Computed values

Compound & Method & Remark & Result & lab value \\
\hline
MnS (100)/Si$_{2}$CN$_{4}$ (100) & r2SCAN+rVV10 & - & work per unit area to separate the interface into two free surfaces 0.726 J/m²; shortest interatomic distance across the interface 2.02 Å; interface dipole potential -1.27 eV & - \\
NiAl (110)/LaAsTe (001) & r2SCAN+rVV10 & this method failed a lab check: work of separation & work per unit area to separate the interface into two free surfaces 1.28 J/m² & - \\
In (101)/Ti$_{2}$GaN (0001), fit 3 & r2SCAN+rVV10 & - & work per unit area to separate the interface into two free surfaces 3.05 J/m²; shortest interatomic distance across the interface 2.82 Å; contact potential difference (CPD) -0.929 eV & - \\
Cmcm VB(010) on P-3m1 BaMg2As2(0001), fit 2 & r2SCAN+rVV10 & this method failed a lab check: work of separation & work per unit area to separate the interface into two free surfaces 1.99 J/m² & - \\
F-43m LiAlSi(110) on F-43m CdSe(110) & r2SCAN+rVV10 & - & work per unit area to separate the interface into two free surfaces 1.45 J/m²; shortest interatomic distance across the interface 2.51 Å; interface dipole potential -0.484 eV & - \\
Ag (111)/Ba$_{3}$Nb$_{2}$O$_{8}$ (0001), fit 2 & r2SCAN+rVV10 & this method failed a lab check: work of separation & work per unit area to separate the interface into two free surfaces 0.422 J/m² & - \\
Fm-3m NiSi2(111) on R-3m PtTe(0001) & r2SCAN+rVV10 & - & work per unit area to separate the interface into two free surfaces 1.15 J/m²; shortest interatomic distance across the interface 2.61 Å; contact potential difference (CPD) 0.0538 eV & - \\
Cu (111)/quartz-type SiO$_{2}$ (0001) interface & r2SCAN+rVV10 & this method failed a lab check: a work of adhesion's change between two substrates & reversible work per unit area to separate the interface into two free surfaces 0.320 J/m²; work of adhesion (limited to the metal's work of cohesion) 0.317 J/m²; contact angle 146 deg & Cu on SiO2: work of adhesion = 0.474 J/m² (1423 K, liquid metal, no Ti added, contact angle) \\
SrIn$_{2}$O$_{4}$ (001)/BAs (110) & r2SCAN+rVV10 & - & work per unit area to separate the interface into two free surfaces 1.79 J/m²; shortest interatomic distance across the interface 1.46 Å; interface dipole potential -2.16 eV & - \\
Ca$_{3}$SnO (100)/NaMgAs (001) & r2SCAN+rVV10 & - & work per unit area to separate the interface into two free surfaces 0.962 J/m²; shortest interatomic distance across the interface 2.20 Å; interface dipole potential -0.0817 eV & - \\
Mo (110)/rhombohedral InSe (0001) & r2SCAN+rVV10 & this method failed a lab check: work of separation & work per unit area to separate the interface into two free surfaces 1.58 J/m² & - \\
Cu (110)/Cu$_{3}$AsS$_{4}$ (010) & r2SCAN+rVV10 & this method failed a lab check: work of separation & work per unit area to separate the interface into two free surfaces 1.99 J/m² & - \\